Simulation summary

Crystal & Space group & Case & Method & Remark & Result \\
\hline
TaGe & No. 198 & Be in an interstitial position & r2SCAN meta-GGA & - & single-atom beryllium binding energy in the host -0.62 eV; partial atomic volume of a single added Be atom 6.0 Å³; M$_{tot}$(host cell + one Be atom) − M$_{tot}$(host cell) 0.00 μB \\
ordered In$_{0.5}$Ga$_{0.5}$O & No. 166 & Be in an interstitial position & r2SCAN meta-GGA & may include the filling of a band & single-atom beryllium binding energy in the host 0.13 eV \\